DFT results

gaseous Hf(OMe)4(SMe2), name: (dimethyl sulfide)tetramethoxohafnium / ωB97M-V//ωB97X-D3(BJ) / S 3p share of the orbital emptied by vertical ionization: 49 % / O 2p share of the orbital emptied by vertical ionization: 33 % / H 1s share of the orbital emptied by vertical ionization: 11 % / root-mean-square radius of the orbital emptied by vertical ionization: 2.4 Å